Simulation summary

Crystal	Symmetry	System	Method	Remark	Result
AuSn	Pnma	-	WC	-	density of states within about 0.2 eV of the Fermi level 0.442 states/eV per atom
LaIrAl3	I4mm	-	MACE-MPA-0 (machine-learned potential)	-	formation energy -0.71 eV per atom
Ag2GeSSe2	Cmc21	-	DFT-r2SCAN	-	volume 24.4 Å³ per atom
Ti₂MnIr₂CoAl₂	P4̄m2	-	SOGGA	-	density of states within about 0.4 eV of the Fermi level 0.602 states/eV per atom; largest spin moment on one atom 0.001 μB
Sr₂RhPd₃In₄	C222	Cd substitutional on In (CdIn) (site 2 of 3), 1 in 12	DFT-r2SCAN	-	substitution energy 0.41 eV
RuRhAl₂	Fm3̄m	-	LAK	doubtful	density of states within about 0.4 eV of the Fermi level 0.340 states/eV per atom
InCuGa2O4	P-6m2	(11-20) surface, 4.5 Å film	DFT-PBEsol	-	surface energy 1.20 J/m²
Cs₃MnI₅	I4/mcm	neutral interstitial I (Iᵢ), 36-atom cell	r²SCAN+rVV10	-	calculated widest gap near the Fermi level 1.802 eV; calculated gap between filled and empty levels 0.755 eV
Zn₃In₂Ge₃N₈	Cmm2	neutral Zn vacancy (VZn) (2-fold site), 32-atom cell, from the pure elements	DFT-r2SCAN	doubtful: the cell, or its vacuum, may be too small for this result	formation energy 2.84 eV
Rb₂NaTlF₆	Fm3̄m	neutral Tl vacancy (VTl), 40-atom cell, from the pure elements	DFT-r2SCAN	doubtful: the cell's symmetry or starting geometry may have kept it from a lower structure	formation energy 11.18 eV
LaNiO3	R-3c	-	DFT-PBEsol	doubtful	density of states within about 0.4 eV of the Fermi level 0.423 states/eV per atom; largest spin moment on one atom 0.000 μB; spin polarisation near the Fermi level -18.11 %
nevskite (BiSe)	-	Cd substitutional on Bi (CdBi) (site 2 of 3), 1 in 18	rVV10	-	calculated gap between filled and empty levels 0.000 eV
Fe4IrCoSi2	P-4m2	-	DFT-r2SCAN	-	density of states within about 0.4 eV of the Fermi level 0.442 states/eV per atom; spin polarisation near the Fermi level -3.10 %; largest spin moment on one atom 2.939 μB
NbTi₅C₆	P3̄m1	neutral C vacancy (VC) (site 1 of 3), 48-atom cell	DFT-PBEsol	-	density of states within about 0.4 eV of the Fermi level 0.255 states/eV per atom
hexagonal VB₂	-	W substitutional on vanadium (W_V), 1 in 8	DFT-PBEsol	-	density of states within about 0.4 eV of the Fermi level 0.391 states/eV per atom
Fe₂Co₅Pt	R3m	-	PET-OMat-S (machine-learned potential)	-	shear modulus (Hill average) 55.50 GPa; Young's modulus (Hill average) 151.3 GPa; elastic constant C11 299.8 GPa; elastic constant C12 125.2 GPa; elastic constant C13 121.9 GPa; elastic constant C33 319.8 GPa